When Pt replacing Pd in ScCoPdZn intermetallic [F-43m, No. 216] (substitution level 1/8) is calculated with PBEsol, the N(E) within ~0.4 eV of E_F is 0.517 states/eV per atom.
When Cu replacing Ni in Rh2NiAl intermetallic [Fm-3m, No. 225] (substitution level 1/8) is calculated with PBEsol, the a-axis length is 5.883 Å, the average bond length at the dopant site (8 nearest neighbors) is 2.570 Å and the relative change in volume per atom is 0.102 %.
We ran r2SCAN on a (101)-oriented surface of Co4PdAl5 intermetallic [P4/mmm, No. 123] (film 11.0 angstroms in thickness) and found that its WF is 4.2 eV.
When a (10-10)-oriented surface of Sc3CoAl3Sn2 intermetallic [P-62m, No. 189] (film 12.0 angstroms in thickness) is calculated with LDA, the calculated energy gap is 0.0 eV.
When Cu2MnSiS4 [I-42m] is calculated with r2SCAN, the volume is 18 A^3/atom.
When Sb replacing Se (site 7 of 8) in Ta2WMoSe8 (tantalum tungsten molybdenum selenide) [P1, No. 1] (substitution level 1/16) is calculated with r2SCAN+rVV10, the substitutional energy is 2.3 eV.
When a film with its surfaces parallel to the (001) planes of Au2Cu intermetallic (t ≈ 11 Å, outermost Au atoms replaced with Ag) is calculated with r2SCAN (remark: doubtful), the N(E) within ~0.2 eV of E_F is 0.261 states/eV per atom.
We ran PET-MAD-S 1.6 (machine-learned potential) on a (110)-oriented surface of Mg2Y6C (magnesium yttrium carbide) [C2/m, No. 12] (film 11.4 angstroms in thickness) (remark: doubtful) and found that its surface energy σ is 0.9 J m-2.
When a neutral Pt vacancy defect (next to 8 Fe and 4 Ni) in Fe3Pt2Ni3 intermetallic [P4mm, No. 99] (supercell size: 32 atoms) is calculated with r2SCAN, the N(E) within ~0.4 eV of E_F is 0.742 states/eV per atom, the spin polarisation of the electronic states near the Fermi level is -60.26 %, the total spin moment per cell is 48.03 μ_B and the highest spin moment of any atom is 3.261 μ_B.
We ran PBEsol on a (010)-oriented surface of MgSn2Sb2 (magnesium tin antimonide) [Cmc21, No. 36] (film 8.6 angstroms in thickness) and found that its valence band maximum below the vacuum level is 4.5 eV.
When Cl replacing O (4-fold site) in CaCu2O3 (calcium copper oxide) [Pmmn, No. 59] (substitution level 1/24) is calculated with HSE06 (remark: doubtful: the cells may differ in a second way, such as a distortion that only some of them made, so their differences needn't come from the stated change), the substitutional energy is 0.6 eV.
When a neutral Pt-on-Mg antisite in Mg2PtPd3 [Cmmm] (36-atom cell, from the pure elements) is calculated with HSE06 (remark: doubtful: it includes the strain energy of another functional's geometry), the ΔE_f is 1.5 eV.